{"compound": "low quartz (SiO₂)", "system": "C(O)–C(O) center, charge +1, spin 1/2, about C1 symmetry", "method": "PBEsol on HSE06 geometries", "remark": "this charge is never the stable one", "total net spin on carbon atoms [electrons]": 0.53, "total net spin on oxygen atoms [electrons]": 0.18, "total net spin on silicon atoms [electrons]": 0.29}
{"compound": "hydroxylated monoclinic HfO₂(1̄11) surface (2.3 terminal OH/nm², 2.3 bridging OH/nm²)", "system": "surface O atom (bonded to Hf, and to Hf of the adsorbate; accepting an H bond from O; level with the adsorbate-free surface's top heavy atom) beside the adsorbed product of the step O-Hf(C5H5)(NMe2)2* + O3 → O-Hf(C5H5)(NMe2)(NMeCH2-OOOH)* (earlier: HfCp(NMe2)3 binds at O-H and loses NMe2 as HNMe2), coverage 0.76 per nm²", "method": "r2SCAN ΔSCF on r2SCAN+rVV10 geometries", "remark": "its lab check passed, but had no case like this; the product may have lower forms", "BE(O 1s) relative to E_vac of the surface prior to adsorption (single-line experimental calibration) [eV]": 534.72, "ΔBE(O 1s) vs. the substrate peak [eV]": -0.48, "O 1s BE shift from the substrate line (initial-state part only) [eV]": -0.47, "final-state contribution to the O 1s core-level shift relative to the substrate peak [eV]": -0.01}
{"compound": "the gas-phase reaction RuCp(dmpd) + H2 → RuCpH + Hdmpd", "system": "dmpd: 2,4-dimethylpentadienyl", "method": "CCSD(T)//PBE0-D3(BJ)", "remark": "not checked against measurements", "298 K reaction enthalpy [kJ/mol]": 295.6}
{"compound": "reaction Rh(acac)* → Rh(CH3C(O)CHC(CH2)O)* + H* on Rh(111)", "system": "acac: acetylacetonate", "method": "rev-vdW-DF2", "remark": "this method puts whole depositions too far uphill", "reaction energy with each species adsorbed separately [eV]": -0.53}
{"compound": "third transition state in the aqueous cleavage of the Si-O bond of Si(OH)2-O in the ring Si(OH)2O(SiH2O)3 (a cluster model of SiO2) by HF", "system": "3 further explicit waters, etchant at 1 mol/L, associative path; at this point: Si-O breaks", "method": "ωB97M-V/SMD//B3LYP-D4", "Si–O(leaving group) Wiberg bond index": 0.25, "IAO charge on the central Si atom [e]": 1.95, "net atomic charge of the leaving O from IAO population analysis [e]": -0.86}
{"compound": "AlH2Cl adsorbed on Al-terminated Al3Ti(110)", "method": "detailed balance with unit sticking on optB88-vdW//rev-vdW-DF2", "remark": "the same calculation in rev-vdW-DF2 missed its lab check on binding energies", "log10 of the desorption rate constant in s⁻¹ at 200 °C": -1.8, "log10 of the desorption rate constant in s⁻¹ at 300 °C": 1.4, "log10 of the desorption rate constant in s⁻¹ at 400 °C": 3.7}
{"compound": "SiH₂F₂_ads → SiHF₂_ads + H_ads on silicon-terminated tetragonal MoSi₂(112)", "method": "harmonic transition-state theory on r2SCAN+rVV10//rev-vdW-DF2", "remark": "the same calculation in rev-vdW-DF2 missed its lab check on barriers; the barrier may be too low, as DFT didn't follow the whole path", "log10(kf/s⁻¹) at 200 °C": 8.3, "log10(kf/s⁻¹) at 300 °C": 8.8, "log10(kf/s⁻¹) at 400 °C": 9.2, "common logarithm of the rate constant of the back reaction in s⁻¹ per site, at 300 °C and unit coverages": -0.6, "log10 of the reactive sticking coefficient at 300 °C": -4.2}
{"compound": "C", "space_group": "Fd3̄m", "system": "mode I cleavage on (110), cut between atomic planes 1.26 Å apart", "method": "DFT-r2SCAN", "remark": "not checked against measurements", "ideal work of separation to form two surfaces relaxed with (1×1) periodicity [J m-2]": 11.25, "unrelaxed cleavage energy (total for both faces) [J m-2]": 14.06, "peak tensile stress in unrelaxed cleavage [GPa]": 131.1, "displacement jump at peak traction [Å]": 0.53, "unrelaxed work of separation per bond broken [eV]": 3.93}
{"compound": "(2×1)-reconstructed Si₀.₅Ge₀.₅(100) with each dimer atom capped by a single H", "system": "C atom (in C6H18N3Zr; bonded to 3 H and N; one of 6 alike) of the adsorbed product of the step Si-H* + Zr(NMe2)4 → Si-Zr(NMe2)3* + HNMe2, coverage 0.82 per nm²", "method": "PBEsol ΔSCF on r2SCAN+rVV10 geometries", "remark": "not checked against measurements; one random arrangement of the alloy; the product may have lower forms", "change in C 1s binding energy from that of C bonded to 3 H and N in tetrakis(dimethylamino)zirconium vapour [eV]": -0.11}
{"compound": "electron-impact production of I⁺ from gaseous SbI with neutral Sb and 2 free electrons in the final state", "method": "ωB97M-V//ωB97X-D3(BJ)", "remark": "not checked against measurements", "0 K thermochemical limit for the reaction [eV]": 12.33}
{"compound": "the reaction AlHBr* → AlH* + Br* on Al-terminated γ-TiAl(110)", "method": "harmonic transition-state theory on optB88-vdW//rev-vdW-DF2", "remark": "the same calculation in rev-vdW-DF2 missed its lab check on barriers", "log10(kf/s⁻¹) at 200 °C": 10.9, "log10(kf/s⁻¹) at 300 °C": 11.2, "log10(kf/s⁻¹) at 400 °C": 11.5, "common logarithm of the rate constant of the back reaction in s⁻¹ per site, at 300 °C and unit coverages": 11.7}
{"compound": "a-InGaZnO (In:Ga:Zn = 1:2:1)", "system": "O atom (bonded to 3 Ga; 2.96 Å from the defect) at interstitial H (charge -1; as a hydroxyl; nearest metals Zn at 2.5 Å, Zn at 2.5 Å, Zn at 2.5 Å, Ga at 3.2 Å and Ga at 3.2 Å)", "method": "DFT-r2SCAN", "remark": "such values missed their lab check; a learned potential made the glass; metals trap two of the electrons, and in HSE06 such forms are almost never as stable as charge +1; includes a lasting rearrangement of the glass", "¹⁷O quadrupole coupling constant (C_Q) [MHz]": 5.57, "EFG tensor asymmetry": 0.45}